Compound; Symmetry; System; Theory; Result
AsN2F5; Immm; -; LDA; computed E_g 4.3 eV
TiTaNi2Al4 intermetallic; Pmm2; -; r²SCAN; E_form -0.3 eV per atom
Ni2AuBi; F-43m; -; PBEsol; mean atomic volume 16 A^3/atom
niobium vanadium selenide NbVSe4; Pm; lattice parameters set to NbMoSe4 values; rVV10; magnetization M 0.3 μB/atom
ZrCrIr6; P4/mmm; -; MACE-MPA-0 (machine-learned potential); "elastic constant C44 220.0 GPa; Voigt-Reuss-Hill Poisson ratio ν_VRH 0.254; polycrystalline longitudinal sound velocity 5.425 km s⁻¹; v_t (polycrystal) 3.115 km s⁻¹; Θ_D (elastic) 417.2 K"
C28H20N2O2S2; P2_1/c; pressure: 1.5 GPa; rVV10; lowest zone-center optical phonon frequency (negative if imaginary) 36.24 cm⁻¹
Au7Cu2In2 intermetallic; Immm; -1.5% equibiaxial strain in (001); r²SCAN; "density of states within about 0.4 eV of the Fermi energy 0.297 states/eV per atom; total energy per atom referenced to zero strain 4.013 meV/atom; direction-averaged in-plane stress σ_ip (positive for tension) -2.119 GPa"
magnesium molybdenum fluoride MgMoF6; R-3; -; PBEsol; E_form -2.8 eV per atom